Computed values

r²SCAN+rVV10 run on a shorted capacitor of wurtzite Al0.67Sc0.33N (0001) between Pt(111) electrodes, 8 cation planes thick, ordered alloy with zigzag chains of the rarer cation, fcc Pt strained to fit the film, abrupt single-domain model, with 2/3 N added for each outermost cation at its top interface, polarized toward the top interface, at the interface that the polarization points toward (remark: not checked against measurements) finished: areal density of contacts from the film's N to the electrode's Pt = 21.7 per nm², shortest length of contacts from the film's N to the electrode's Pt = 1.98 Å, mean length of contacts from the film's N to the electrode's Pt = 2.01 Å, areal density of contacts from the film's Sc to the electrode's Pt = 10.9 per nm², shortest length of contacts from the film's Sc to the electrode's Pt = 2.87 Å, mean length of contacts from the film's Sc to the electrode's Pt = 3.16 Å